DFT results

According to mBEEF, K2UF6 in P-62m (remark: doubtful: it includes the strain energy of another functional's geometry) has an enthalpy of formation of -3.51 eV atom⁻¹.
According to r²SCAN+rVV10, RhMnSe4 in C2/m has a magnetic moment per atom of 0.46 μB per atom.